a-SiO$_2$ (4.1 OH/nm²), etch step (*O)SiF3 + Cl2(g) → *OCl + SiClF3(g) (Cl2 breaking the last Si-O back bond; once the site has reacted with 2 HF), Si center with bond distances of 1.56, 1.57 and 1.57 Å to F and 1.60 Å to O before reaction, 1.60 Å bond cleaved, 1.45 nm² simulation cell | rev-vdW-DF2//r2SCAN+rVV10 (remark: not checked against measurements; one patch of a glass that a learned potential made; one site of one small amorphous model; the surface is metastable, as it has a lower form) | reactant adsorption energy (negative if bound): -0.27 eV | ΔE$_{rxn}$ with reactants and products at infinite separation: 1.40 eV | rxn energy (sep. reactants → sep. products, best site found): 1.33 eV | ΔE (separated reactants → adsorbed products): 1.24 eV | desorption energy E$_{des}$ of the volatile product: 0.16 eV